Computed values

Task: estimate the r2SCAN+D4 result for (NO2)BrF6 [C2/m, no. 12] (remark: without LO-TO splitting).
Answer: top zone-centre optical mode 2437 cm⁻¹

Q: What does r2SCAN+rVV10 give for Cs2NaSc3Hf2S10 [Cm, no. 8] (remark: without LO-TO splitting)?
A: The top zone-centre optical mode is 346 cm⁻¹.

Q: What does r2SCAN+D4 give for LaSI [Pmmn, no. 59] (remark: without LO-TO splitting)?
A: The top zone-centre optical mode is 268 cm⁻¹.

Q: What does r2SCAN+rVV10 give for Ca(ClO2)2 [C2/m] (remark: without LO-TO splitting)?
A: The top zone-centre optical mode is 826 cm⁻¹.

Task: estimate the DFT-r2SCAN result for LiTiPdIn [F-43m, no. 216] (remark: without LO-TO splitting).
Answer: top zone-centre optical mode 395 cm⁻¹

Q: What does DFT-r2SCAN give for K2BeB2O5 [C2, no. 5] (remark: without LO-TO splitting)?
A: The top zone-centre optical mode is 1379 cm⁻¹.

Task: estimate the DFT-r2SCAN result for NaAlO2 [Pbca, no. 61] (remark: without LO-TO splitting).
Answer: top zone-centre optical mode 901 cm⁻¹

Q: What does r2SCAN+rVV10 give for Hf2ClF7 [Pm, no. 6] (remark: without LO-TO splitting)?
A: The top zone-centre optical mode is 643 cm⁻¹.

Q: What does r2SCAN+rVV10 give for KLiBeF4 [R3, no. 146] (remark: without LO-TO splitting)?
A: The top zone-centre optical mode is 841 cm⁻¹.

Task: estimate the DFT-r2SCAN result for AgNbO3 [Pmc21] (remark: without LO-TO splitting).
Answer: top zone-centre optical mode 856 cm⁻¹

Q: What does DFT-r2SCAN give for KBaSb [F-43m, no. 216] (remark: without LO-TO splitting)?
A: The top zone-centre optical mode is 118 cm⁻¹.

Q: What does r2SCAN+rVV10 give for BiSbTeS2 [R-3m, no. 166] (remark: without LO-TO splitting)?
A: The top zone-centre optical mode is 253 cm⁻¹.

Q: What does r2SCAN+rVV10 give for BaS3 [P-421m] (remark: without LO-TO splitting)?
A: The top zone-centre optical mode is 468 cm⁻¹.

Task: estimate the r2SCAN+rVV10 result for Rb2KTlCl4 [R3m, no. 160] (remark: without LO-TO splitting).
Answer: top zone-centre optical mode 153 cm⁻¹

Task: estimate the r2SCAN+rVV10 result for CsBa2LuS4 [Cmmm, no. 65] (remark: without LO-TO splitting).
Answer: top zone-centre optical mode 263 cm⁻¹

Q: What does DFT-r2SCAN give for RuP4 [C2/c, no. 15] (remark: without LO-TO splitting)?
A: The top zone-centre optical mode is 573 cm⁻¹.